Computed values

Calculations on AuCu3-type LaPb₃ with AM05 (remark: doubtful) yield a mean Fermi speed of 5.417 10⁵ m/s.
Calculations on AlSb (space group P4/mmm) (using the GaSb cell parameters) with r2SCAN (remark: doubtful) yield a mean Fermi speed of 10.20 10⁵ m/s.
Calculations on AuGaSe₂ (space group P3m1) (using the AuScSe₂ cell parameters) with revPBE (remark: doubtful) yield a mean Fermi speed of 3.640 10⁵ m/s.
With LDA, we obtain for AuSn2 (space group Fm-3m) (remark: doubtful) a mean Fermi speed of 9.584 10⁵ m/s.
Calculations on Ti₂SiGe (space group C2/m) (+2% biaxial strain parallel to (001)) with revPBE (remark: doubtful) yield a mean Fermi speed of 3.627 10⁵ m/s.
With PBE, we obtain for AgAl₃ (space group P4/mmm) (-1% biaxial strain parallel to (001)) (remark: doubtful) a mean Fermi speed of 9.833 10⁵ m/s and an energy relative to the unstrained structure of 1.932 meV atom⁻¹.
With PBEsol, we obtain for B2 AlCo a mean Fermi speed of 3.015 10⁵ m/s.
Calculations on VSe₂ (space group P-3m1) (using the SnSe₂ cell parameters) with PBE+D3(BJ) (remark: doubtful) yield a mean Fermi speed of 1.575 10⁵ m/s.